Computed values

| Crystal | Symmetry | System | Functional | Remark | Result | experiment |
|---|---|---|---|---|---|---|
| Co1 Ru3 | Pmm2, No. 25 | - | LDA | - | total magnetic moment per atom 0.00 μB per atom | - |
| Cl1 H2 Sc1 | P6/mmm, No. 191 | - | PET-OMAD-S (machine-learned potential) | - | cell volume per atom 13.1 A^3/atom | - |
| B20 CoGe | P2_13, No. 198 | at 2 GPa | r²SCAN+rVV10 | - | cell volume per atom 11.8 A^3/atom | - |
| H8 Li2 Ti1 Zn1 | P-1, No. 2 | -3% uniaxial strain along [001] | PBE | doubtful | average electron effective mass 1.59 m₀ | - |
| O6 Pb2 Ti1 Zr1 | P4/mmm, No. 123 | - | PBE | without LO-TO splitting | highest optical phonon frequency at Γ 763 1/cm | - |
| S1 Se1 W1 | - | nanosheet, +2% uniaxial strain in its plane, at right angles to a shortest lattice vector | PET-OMat-S (machine-learned potential) | - | lowest optical phonon frequency at Γ (imaginary shown as negative) 106.6 1/cm | - |
| Cd2 S3 Zn1 | I-4m2, No. 119 | - | MACE-MPA-0 (machine-learned potential) | - | cell volume per atom 24.1 A^3/atom | - |
| Al1 As4 Ga3 | P3m1, No. 156 | -0.75% uniaxial strain along [0001] | PBE | - | strain energy 0.565 meV per atom; σ (uniaxial, tension positive) -1.006 GPa | - |
| C5 Si4 Sn1 | R3m, No. 160 | +0.5% biaxial strain in the (0001) plane | PBE | - | harmonic mean of the directional hole effective masses 0.610 m₀; strain energy 0.839 meV per atom; ⟨σ_∥⟩ (tension positive) 2.382 GPa | - |
| MnFe | P4/mmm | - | r²SCAN | doubtful: the run may have ended in a false, metastable or unconverged electronic or spin state | density of states within about 0.2 eV of the Fermi energy 1.404 states/eV per atom; mean carrier speed at the Fermi energy 3.291 10⁵ m/s | - |
| Bi1 Cu6 Ga1 | P-6m2, No. 187 | - | PET-OMat-S (machine-learned potential) | - | elastic stiffness constant C44 43.54 GPa | - |
| Ge3 N8 Si3 | Imm2, No. 44 | +1.5% biaxial strain in the (100) plane | r²SCAN | - | cell volume per atom 9.3 A^3/atom | - |
| Al1 La1 O3 | Imma, No. 74 | - | PBE0@PBE | - | calculated E_g 6.30 eV | Al1 La1 O3 (amorphous): band gap = 5.6 eV |
| Ge1 Se1 | - | nanosheet, +0.75% biaxial strain in its plane | PBE | - | strain energy 0.751 meV per atom; average in-plane stress (tensile positive) 0.366 N/m | - |
| Br8 Cs1 Rb1 | Pc, No. 7 | - | PBE | - | cell volume per atom 41.3 A^3/atom | - |
| Ba2 O4 Ti1 | I4/mmm, No. 139 | on the lattice of Sr2TiO4 | PBEsol | - | isotropic shear modulus μ (Hill approximation) 56.68 GPa; E_Hill 156.1 GPa; elastic stiffness constant C11 335.6 GPa; elastic stiffness constant C12 140.0 GPa; elastic stiffness constant C13 140.1 GPa | - |
| Al3 Rh1 | Pm-3m, No. 221 | - | PBEsol | - | lowest optical phonon frequency at Γ (imaginary shown as negative) 138.0 1/cm | - |
| A15 Ta3Au | Pm-3n | -0.75% biaxial strain in the (001) plane | WC | - | density of states within about 0.2 eV of the Fermi energy 1.371 states/eV per atom | - |
| Ge1 Pb2 S2 Se1 | P3m1, No. 156 | - | revPBE | - | cell volume per atom 26.6 A^3/atom | - |
| Ge2 Sr1 Zn2 | I4/mmm, No. 139 | -1% uniaxial strain along [100] | r²SCAN | - | density of states within about 0.2 eV of the Fermi energy 0.183 states/eV per atom; strain energy 0.630 meV per atom; σ (uniaxial, tension positive) -1.023 GPa | - |
| Ge2 Ti1 Zr1 | Amm2, No. 38 | +1% biaxial strain in the (001) plane | AM05 | - | density of states within about 0.2 eV of the Fermi energy 0.450 states/eV per atom | - |
| Ba2TiSnO6 | P4/mmm | -0.8% biaxial strain in the (100) plane | PBE | - | calculated lowest direct bandgap 2.080 eV | - |
| Si6 Sr5 W5 | Cm, No. 8 | - | r²SCAN | doubtful: it includes the strain energy of another functional's geometry | formation energy from the elements 0.23 eV/atom | - |
| Ni1 Si4 Ti1 | R-3m, No. 166 | - | LDA | doubtful: it includes the strain energy of another functional's geometry | formation energy from the elements -0.43 eV/atom | - |